First-principles data

K₂Ag₂GeS₄ (space group Fddd), (001) slab, 10.4 Å thick film by HSE12s (remark: doubtful: it includes the strain energy of another functional's geometry) => surface energy σ 0.19 J/m²
B2 ScZn (space group Pm3̄m), (110) slab, 4.7 Å thick film by r²SCAN => surface energy σ 1.48 J/m²
NbW₂ (space group P3̄m1), (0001) slab, 11.0 Å thick film by LDA (remark: doubtful: it includes the strain energy of another functional's geometry) => surface energy σ 3.41 J/m²
Co₄AgAl₅ (space group P4/mmm), (110) slab, 6.0 Å thick film by HSE06 (remark: doubtful: it includes the strain energy of another functional's geometry) => surface energy σ 2.19 J/m²
InSn (space group P6̄m2), (112̄0) slab, 9.7 Å thick film by HSE06 (remark: doubtful: it includes the strain energy of another functional's geometry) => surface energy σ 0.40 J/m²
Pd8SbSe2 (space group C2/m), (100) surface, 13.9 Å film by HISS (remark: doubtful: it includes the strain energy of another functional's geometry) => surface energy σ 0.50 J/m²
ZnGePAs (space group Cc), (010) slab, 11.8 Å thick film by r²SCAN+D3(BJ) => surface energy σ 0.95 J/m²
Ta₃W₂Mo₂ (space group P1̄), (010) slab, 6.0 Å thick film by PET-MAD-S 1.6 (machine-learned potential) (remark: doubtful: a label or description may not fit the structure that was computed) => surface energy σ 3.50 J/m²